RPBE//rev-vdW-DF2 gives the reaction C2H4* → CH2CH* + H* on Pt(111) (remark: not checked against measurements) a reaction energy (each species adsorbed separately) of 0.21 eV.
optB88-vdW//rev-vdW-DF2 gives formation of cyclo[CH2CH2CH2CH2CHCH]* and H* from cyclo[CH2CH2CH2CH2CH2CH]* on the Cu(111) facet (remark: not checked against measurements) a reaction energy (each species adsorbed separately) of -0.06 eV.